Compound & Symmetry & Method & Remark & Energy of mixing from Rb3OBr and Cs3OBr in the Pm-3m structure [meV/atom] \\
\hline
tetragonal CsRb5O2Br2 & I4/mmm & MACE-MPA-0 (machine-learned potential) & doubtful: the cell and its end members may not have kept one structure & 3.194 \\